Crystal; Symmetry; Case; measured; Functional; Remark; Result
Y4CoGe8; Pmm2; -; -; r²SCAN; -; V/N 20.2 Å³ per atom
TiV3O9; Cc; -; -; r2SCAN+U, with HSE06's ε∞; -; "frequency of the highest optical mode at the Γ point (LO–TO splitting included) 1018 cm⁻¹; zero-frequency birefringence 0.502"
InGa2P3; Imm2; -; -; r²SCAN; -; ion-clamped dielectric constant (r²SCAN) 9.48
BaLaCuTe3; Pnma; -; -; r2SCAN+rVV10; -; "mass density 6.03 g/cc; energy above the convex hull of competing phases -2 meV/atom; atomisation energy per atom 4.54 eV atom⁻¹"
FePd4; I4/m; -; -; r²SCAN; -; "modulus of rigidity 54 GPa; tensile modulus 147 GPa"
ScHf2N3; P-3m1; -; -; isotropic Eliashberg theory in PBEsol; -; superconducting Tc within the isotropic approximation to Eliashberg theory 2.7 K
NaBiO3; Pnma; -; -; r2SCAN, without spin-orbit coupling, over all directions; -; electron band mass 0.72 mₑ
Ca3Ga3SbSi2O14; P321; -; -; r2SCANh; -; "electronic dielectric constant 3.04; minimum optical phonon frequency at q = 0 36 cm⁻¹; frequency of the highest optical mode at the Γ point (LO–TO splitting included) 1051 cm⁻¹"
NaTlTe; P4/nmm; (103) surface; -; r2SCAN+rVV10; -; surface energy per unit area 0.36 J/m^2
NdZnIn; P63/mmc; -; -; r²SCAN; 4f moments left out; magnetic moment per atom 0.00 μB per atom
chalcopyrite MgGeP2; -; -; MgGeP2 (sphalerite, F-43m): band gap = 2.0 eV; evGW0 from r2SCAN; -; Eg^dir (evGW₀) 2.39 eV
Cu2ZnO4 (001) surface; I41/amd; -; -; r2SCAN+U; -; E_vac − E_VBM 6.93 eV
Rb3CuSe2 (11-20) surface; R-3c; -; -; r2SCAN+rVV10; -; surface energy per unit area 0.27 J/m^2
Er2Sn2O7 pyrochlore; -; -; -; HSE; 4f levels left out; calculated Eg 4.51 eV
Bi3InS6; R3m; -; -; AMSET (on r2SCAN's bands); -; "μn (photodiode) 73.1 cm² V⁻¹ s⁻¹; photodiode hole mobility μh 20.2 cm² V⁻¹ s⁻¹"
CuVO4; Imma; -; -; r2SCAN+U+rVV10; -; ΔHf -1.50 eV atom⁻¹
SrCaSn; Pnma; -; -; Boltzmann equation in r2SCAN; -; "off-diagonal fraction κOD/κL at 300 K (BTE, r2SCAN) 5.41 %; ratio of maximum to minimum directional lattice thermal conductivity at 300 K from the Boltzmann transport equation with the r2SCAN functional 1.18; lattice thermal conductivity along the least conductive direction at 300 K (BTE, r2SCAN) 1.87 W/(m·K); average relative linewidth ⟨Γ/ω⟩ at 300 K from the r2SCAN phonon Boltzmann equation 1.33 %; r2SCAN direction-averaged lattice thermal conductivity κL at 300 K 2.02 W/(m·K)"
CaPb3Se4 (130) surface; Cmmm; -; -; r²SCAN; -; surface energy per unit area 0.37 J/m^2
Tl2HfTe3 (10-2) surface; P21/m; -; -; r²SCAN; -; surface energy per unit area 0.14 J/m^2
Sc3IrO (110) surface; Cmcm; -; -; r²SCAN; -; surface energy per unit area 1.40 J/m^2
CsKSe3; Cmc21; -; -; ensemble Monte Carlo (on r2SCAN's valleys corrected by HSE06); -; "drop in electron drift velocity from its peak to its value at twice the peak field 12 %; maximum electron drift velocity 0.65 10⁷ cm/s; E-field to attain 90% of max. electron velocity 120 kV/cm; electron mobility parallel to the electric field (Monte Carlo) 66 cm² V⁻¹ s⁻¹; average energy per electron in an electric field of 100 kV/cm 0.078 eV; transient electron drift velocity averaged over the initial 50 nm at 100 kV/cm 0.52 10⁷ cm/s"
Ge(CO3)2; Pa-3; -; -; r²SCAN; -; calculated Eg^dir 5.76 eV
KCuZrTe3; Cmcm; -; -; r²SCAN; -; magnetic moment per atom 0.00 μB per atom
Sr2MgAs2; Ibam; -; -; r2SCAN+rVV10; -; calculated Eg 1.58 eV